r2SCAN+D4 gives KLiZn3O4 (space group Cm) an orientationally averaged electronic relative permittivity εr,∞ of 3.662 and a long-wavelength index of refraction (isotropic average) of 1.914.